At the HSE06 level, MgZn4Se2Te3 (R3m) shows a calculated smallest direct gap of 1.612 eV.

According to DD-r2SCANH, GeF4 (I-43m) has a calculated smallest direct gap of 13.06 eV and a median energy of the optical transitions of 21.54 eV.